[HSE] polar orthorhombic hafnium(IV) oxide [Pca2_1], Al_Hf–Ti_Hf center, charge 0, spin 1/2, about C1 symmetry, nucleus: O with 1 Al at 1.88 Å, 1 Hf at 2.23 Å and 1 Ti at 2.70 Å, with the most spin (remark: a lower, rearranged state exists; the electron may be partly the host's own): a_iso(¹⁷O) = -49.0 MHz, anisotropic ¹⁷O hyperfine coupling constant b (A∥ = a + 2b) = -114 MHz, CQ(¹⁷O) = -12.0 MHz, asymmetry of the EFG tensor = 0.47, Voronoi spin population of the atom = 0.733 electrons, atomic s spin population ρs (PAW sphere) = 0.011 electrons
[HSE] 4H-carborundum [P6_3mc], pair made of a C-on-Si antisite defect and a vanadium-for-Si substitution, 4H polytype, charge -1, spin 1, on the quasi-cubic site of Si and the quasi-cubic site of Si, about C1 symmetry, nucleus: Si with 4 C at 1.85 to 1.91 Å, 3.17 Å from the atom with the most spin (remark: the isotropic part lacks core polarization): ²⁹Si a_iso = -14.2 MHz, ²⁹Si anisotropic hyperfine parameter b (with A∥ = a + 2b) = -0.81 MHz
[DD-r²SCAN + one-dimensional multiphonon theory with HSE06 coupling] Si (elemental silicon), Au_Si–N_Si center, net magnetization 2 μB (q = 0), 1 μB (q = -1) (remark: the spin is unsure; from an extrapolated curve; other routes probably dominate; such values missed their lab check badly, and real capture can be far faster): hole capture cross-section σp at 300 K via direct multiphonon emission, defect charge q = -1 before capture = 3.8e-21 cm²
[PBEsol on r²SCAN geometries] Sn on Ti's site in amorphous Ti47N33O20, mean over sites (remark: not checked against measurements; a learned potential made the glass; some hops don't start from their lowest state; sites were chosen for an easy hop of the host's atom): barrier to jump into a neighbouring Ti vacancy = 0.55 eV